Computed values

According to r2SCAN+rVV10, K3In4Bi4 [Immm] has an incompressibility of 30 GPa.
According to r2SCAN+rVV10, Bi5CuS8 [C2] has an incompressibility of 52 GPa.